| Crystal | Space group | Case | Functional | Remark | Result |
|---|---|---|---|---|---|
| BiF3 | Pnma | (100) surface, 6.5 Å film | DFT-PBEsol | - | valence band maximum below the vacuum level 7.75 eV |
| Hf$_2$AgAuCu$_8$ | P$\bar{4}$m2, #115 | - | MACE-MPA-0 (machine-learned potential) | - | HfAuCu$_4$–HfAgCu$_4$ mixing energy (F$\bar{4}$3m endmembers as reference) -1.392 meV/atom |
| ordered Cs$_{0.5}$Rb$_{1.5}$TeCl$_4$Br$_2$ | P$\bar{4}$m2, #115 | - | TM | doubtful: it includes the strain energy of another functional's geometry | formation energy -1.38 eV/atom |
| V$_9$Mo$_2$ | C2/m, #12 | - | MACE-MPA-0 (machine-learned potential) | - | compression modulus 201 GPa |
| CsRbAs$_3$ | Fmmm, #69 | - | DFT-PBEsol | - | cell volume per atom 36.8 Å^3/atom |
| AlIn3N4 | Pm-3m | - | rSCAN | - | cell volume per atom 11.7 Å^3/atom |
| Gd$_2$B$_3$C$_2$(010) | Cmmm, #65 | t$_{film}$ = 6.8 Å | DFT-PBEsol | - | theoretical bandgap energy 0.00 eV |
| ordered InTe$_{0.25}$S$_{0.75}$ | Pm, #6 | neutral sulfur-site vacancy (site 2 of 3), supercell of 32 atoms | HISS | - | theoretical largest eigenvalue gap in the neighborhood of the Fermi level 1.133 eV; theoretical electronic gap between occupied and empty levels 1.133 eV |
| delafossite PdCoO$_2$ | - | niobium replacing cobalt, Nb doping level: 25% | DFT-HSE06 | - | spin polarisation near the Fermi level -12.49 %; net spin magnetization integrated over the cell 2.006 μ_B; largest on-site spin moment 0.421 μ_B |
| TaPt(001) | Cmcm, #63 | t$_{film}$ = 13.4 Å | DFT-r2SCAN | - | DOS within ~0.2 eV of E$_F$ 0.707 states/eV per atom |
| Ba2Ag | P31m | - | HSE12s | - | DOS within ~0.4 eV of E$_F$ 1.042 states/eV per atom |
| MnFe$_4$Co$_2$ | R3m, #160 | zinc replacing cobalt (site 1 of 2), Zn doping level: 25% | DFT-r2SCAN | - | a-axis lattice constant 2.609 Å; c-axis length 43.71 Å; average distance from the dopant site to its 12 nearest neighbors 2.613 Å; per-atom volume change ΔV/V$_0$ 2.090 % |